Compound  Symmetry  System  Functional  Energy relative to the R3m order [meV/atom]
Bi$_{3}$SbTe$_{6}$  R$\bar{3}$m  R-3m order with 0% unlike pairs  GFN1-xTB (tight binding)  21.41